Simulation summary

Compound, Space group, Theory, Remark, Highest optical phonon frequency at Γ [1/cm]
trigonal tantalum niobium titanium carbide Ta4NbTiC3, P3m1, PBEsol, without LO-TO splitting, 669
NaHgSbS4, I-4, r2SCAN, without LO-TO splitting, 374
HfGa2, Cmcm, MACE-MPA-0 (machine-learned potential), without LO-TO splitting, 206
MgAl2HfO6, R3, HSE06, without LO-TO splitting, 723